TaW2Nb [F-43m, no. 216], using the TaW2Mo cell parameters; PBEsol; density of states within about 0.2 eV of the Fermi level 0.634 states/eV per atom